Simulation summary

Q: What does r²SCAN give for Zn on In's site in bixbyite In2O3 (space group Ia-3) (C2-symmetric In site, charge +3, 2 unpaired electrons) (remark: rough, as an atom is too loosely held to be harmonic; sensitive to a small gap between the defect's levels)?
A: The minimum principal value of the onsite force-constant tensor Φii of the zinc atom is 5.7 eV/Å², the on-site force constant of Zn along the intermediate principal axis is 12.8 eV/Å² and the largest eigenvalue of the on-site force-constant matrix of Zn is 17.5 eV/Å².